{"compound": "BaPd5", "space_group": "P6/mmm", "method": "r²SCAN", "cell volume per atom [A^3/atom]": 19.3}
{"compound": "BaSnTeO6", "space_group": "P312", "method": "r²SCAN", "formation energy per atom [eV/atom]": -1.96}
{"compound": "BrPZn2", "space_group": "I-42d", "method": "r²SCAN", "calculated density [g/cm3]": 4.28, "energy above the lowest-energy combination of other phases [meV per atom]": 2, "cohesive energy [eV/atom]": 2.49}
{"compound": "InPt2Y2", "space_group": "P4/mbm", "method": "r²SCAN", "calculated density [g/cm3]": 10.32, "energy above the lowest-energy combination of other phases [meV per atom]": 30, "cohesive energy [eV/atom]": 5.59, "N(EF) [per eV per atom]": 0.57}